Calculated properties

With DFT (r2SCAN), we obtain for AgPdMgSr (space group No. 160) an average Bader charge of Sr of 1.37 e, an average Bader charge of Mg of 1.41 e, an average Bader charge of Pd of -1.67 e and an average Bader charge of Ag of -1.11 e.

With DFT (r2SCAN), we obtain for Co5TaSc2B2 (space group No. 127) a Sc 3d contribution to N(E_F) in states per eV per Sc atom of 0.21, a Ta 5d contribution to N(E_F) in states per eV per Ta atom of 0.35, a Co 3d contribution to N(E_F) in states per eV per Co atom of 0.29 and a B 2p contribution to N(E_F) in states per eV per B atom of 0.13.

With r2SCAN+rVV10, we obtain for recoil-free γ-ray resonance absorption by iridium-193 in IrGaS3 (space group No. 11) an Ir Mössbauer shift δ (w.r.t. Ir metal) of -0.80 mm/s.

With r2SCAN+rVV10, we obtain for C11H5F4NO (space group No. 2) an occupation n_2p per N atom of 4.1, a barycentre of the filled part of the N 2p band referenced to the valence band edge E_v of -5.53 eV, an occupation n_2p per F atom of 5.2 and a barycentre of the filled part of the F 2p band referenced to the valence band edge E_v of -6.45 eV.

With DFT (r2SCAN), we obtain for Cd2SO6H2 (space group No. 14) an average QTAIM atomic volume of Cd of 15.2 Å3, an average QTAIM atomic volume of H of 2.2 Å3, an average QTAIM atomic volume of S of 3.5 Å3 and an average QTAIM atomic volume of O of 15.3 Å3.

Calculations on SnCu5 (space group No. 216) with DFT (r2SCAN) yield a CIELAB lightness L* of 84, an a* value of 4, a CIELAB b* of 1 and a C*_ab of 4.

Calculations on bismuthyl nitrate (space group No. 54) with r2SCAN+rVV10 yield a ratio of bulk to shear moduli (K/G) of 2.00, a longitudinal acoustic velocity of 4.10 km s⁻¹, a sound velocity v_T (shear mode) of 2.24 km s⁻¹, a Debye sound velocity v_D of 2.50 km s⁻¹, a Debye temp. of 324 K and a κ_min of 0.90 W/mK.

Calculations on Fe2Sr2Ge2C (space group No. 12) with DFT (r2SCAN) yield an occupation n_3d per Fe atom of 6.8, an occupied Fe 3d band center relative to the Fermi level of -2.55 eV, an occupation n_4s per Ge atom of 1.6, an occupied Ge 4s band center relative to the Fermi level of -8.55 eV, an occupation n_4p per Ge atom of 3.5 and an occupied Ge 4p band center relative to the Fermi level of -2.36 eV.